Calculated properties

Formula, Case, Theory, Remark, Quadrupole coupling C_Q of ⁷¹Ga [MHz]
amorphous InGaZnO4 with a low mass density of 5.53 g cm⁻³, "Ga atom (bonded to 4 O; 3.53 Å from the defect) at an O vacancy (charge +2; the missing O was bonded to 3 In and 1 Zn; nearest metals In at 2.2 Å, In at 2.4 Å, In at 2.8 Å, In at 3.3 Å and Zn at 3.5 Å)", LAK on r2SCAN geometries, such values missed their lab check; a learned potential made the glass; includes a lasting rearrangement of the glass, -14.1